When La2Rh4BiAs3 [P-4m2] is calculated with r2SCAN, the volume-normalised absorption cross-section of a small spherical particle in water over 400–700 nm is 16 μm²/μm³ and the volume-normalised absorption cross-section of a small spherical particle in water over 700–1350 nm is 6.1 μm²/μm³.
When Y12Ni5Ga [Immm] is calculated with r2SCAN, the volume-normalised absorption cross-section of a small spherical particle in water over 400–700 nm is 18 μm²/μm³ and the volume-normalised absorption cross-section of a small spherical particle in water over 700–1350 nm is 5.2 μm²/μm³.
When CuAu2Zn [I4/mmm] is calculated with r2SCAN, the volume-normalised absorption cross-section of a small spherical particle in water over 400–700 nm is 30 μm²/μm³ and the volume-normalised absorption cross-section of a small spherical particle in water over 700–1350 nm is 0.52 μm²/μm³.
We ran r2SCAN on Y2ScAlN [P4/mmm] and found that its volume-normalised absorption cross-section of a small spherical particle in water over 400–700 nm is 15 μm²/μm³ and its volume-normalised absorption cross-section of a small spherical particle in water over 700–1350 nm is 2.8 μm²/μm³.
We ran r2SCAN on Fe5ZnGa2 [I4/mmm] and found that its volume-normalised absorption cross-section of a small spherical particle in water over 400–700 nm is 19 μm²/μm³ and its volume-normalised absorption cross-section of a small spherical particle in water over 700–1350 nm is 4.9 μm²/μm³.
When Cs2SrInSb2 [Ibam] is calculated with r²SCAN+rVV10, the volume-normalised absorption cross-section of a small spherical particle in water over 400–700 nm is 11 μm²/μm³ and the volume-normalised absorption cross-section of a small spherical particle in water over 700–1350 nm is 4.6 μm²/μm³.
When Sc3Cu9Ga2 [Immm] is calculated with r2SCAN, the volume-normalised absorption cross-section of a small spherical particle in water over 400–700 nm is 23 μm²/μm³ and the volume-normalised absorption cross-section of a small spherical particle in water over 700–1350 nm is 4.0 μm²/μm³.
We ran r2SCAN on HfAu8Zn2 [C2/m] and found that its volume-normalised absorption cross-section of a small spherical particle in water over 400–700 nm is 15 μm²/μm³ and its volume-normalised absorption cross-section of a small spherical particle in water over 700–1350 nm is 3.5 μm²/μm³.
We ran r2SCAN on BaLaMg2 [Pmm2] and found that its volume-normalised absorption cross-section of a small spherical particle in water over 400–700 nm is 26 μm²/μm³ and its volume-normalised absorption cross-section of a small spherical particle in water over 700–1350 nm is 6.5 μm²/μm³.
We ran r²SCAN+rVV10 on Y4PI5 [C2/m] and found that its volume-normalised absorption cross-section of a small spherical particle in water over 400–700 nm is 20 μm²/μm³ and its volume-normalised absorption cross-section of a small spherical particle in water over 700–1350 nm is 10 μm²/μm³.
We ran r2SCAN on ScPd6In5 [Cmmm] and found that its volume-normalised absorption cross-section of a small spherical particle in water over 400–700 nm is 23 μm²/μm³ and its volume-normalised absorption cross-section of a small spherical particle in water over 700–1350 nm is 6.3 μm²/μm³.
When MgIr [Cmmm] is calculated with r2SCAN, the volume-normalised absorption cross-section of a small spherical particle in water over 400–700 nm is 16 μm²/μm³ and the volume-normalised absorption cross-section of a small spherical particle in water over 700–1350 nm is 4.6 μm²/μm³.
When BaYTe2 [R-3m] is calculated with r²SCAN+rVV10, the volume-normalised absorption cross-section of a small spherical particle in water over 400–700 nm is 5.5 μm²/μm³ and the volume-normalised absorption cross-section of a small spherical particle in water over 700–1350 nm is 27 μm²/μm³.
We ran r2SCAN on Ba5Ga5As [P-6m2] and found that its volume-normalised absorption cross-section of a small spherical particle in water over 400–700 nm is 15 μm²/μm³ and its volume-normalised absorption cross-section of a small spherical particle in water over 700–1350 nm is 3.5 μm²/μm³.
When Ga8Al [I4/mmm] is calculated with r2SCAN, the volume-normalised absorption cross-section of a small spherical particle in water over 400–700 nm is 2.1 μm²/μm³ and the volume-normalised absorption cross-section of a small spherical particle in water over 700–1350 nm is 0.46 μm²/μm³.
We ran r2SCAN on ScRh2P2 [I4/mmm] and found that its volume-normalised absorption cross-section of a small spherical particle in water over 400–700 nm is 18 μm²/μm³ and its volume-normalised absorption cross-section of a small spherical particle in water over 700–1350 nm is 4.5 μm²/μm³.
When YPtZn [Pnma] is calculated with r2SCAN, the volume-normalised absorption cross-section of a small spherical particle in water over 400–700 nm is 20 μm²/μm³ and the volume-normalised absorption cross-section of a small spherical particle in water over 700–1350 nm is 5.0 μm²/μm³.
We ran r2SCAN on Sr3Ru4Ge4 [I-43m] and found that its volume-normalised absorption cross-section of a small spherical particle in water over 400–700 nm is 18 μm²/μm³ and its volume-normalised absorption cross-section of a small spherical particle in water over 700–1350 nm is 7.9 μm²/μm³.
We ran r2SCAN on Ca4MgZn3 [R-3m] and found that its volume-normalised absorption cross-section of a small spherical particle in water over 400–700 nm is 31 μm²/μm³ and its volume-normalised absorption cross-section of a small spherical particle in water over 700–1350 nm is 9.1 μm²/μm³.
When Sr2AgAu3Zn4 [P-4m2] is calculated with r2SCAN, the volume-normalised absorption cross-section of a small spherical particle in water over 400–700 nm is 22 μm²/μm³ and the volume-normalised absorption cross-section of a small spherical particle in water over 700–1350 nm is 3.6 μm²/μm³.
When La3Cu2Si4 [C2/m] is calculated with r2SCAN, the volume-normalised absorption cross-section of a small spherical particle in water over 400–700 nm is 15 μm²/μm³ and the volume-normalised absorption cross-section of a small spherical particle in water over 700–1350 nm is 5.4 μm²/μm³.
When Ca2RuGa2 [Immm] is calculated with r2SCAN, the volume-normalised absorption cross-section of a small spherical particle in water over 400–700 nm is 18 μm²/μm³ and the volume-normalised absorption cross-section of a small spherical particle in water over 700–1350 nm is 5.3 μm²/μm³.
We ran r2SCAN on Ta3InB2 [P63/mmc] and found that its volume-normalised absorption cross-section of a small spherical particle in water over 400–700 nm is 12 μm²/μm³ and its volume-normalised absorption cross-section of a small spherical particle in water over 700–1350 nm is 4.6 μm²/μm³.
When Zr2Si [I4/mmm] is calculated with r2SCAN, the volume-normalised absorption cross-section of a small spherical particle in water over 400–700 nm is 15 μm²/μm³ and the volume-normalised absorption cross-section of a small spherical particle in water over 700–1350 nm is 5.1 μm²/μm³.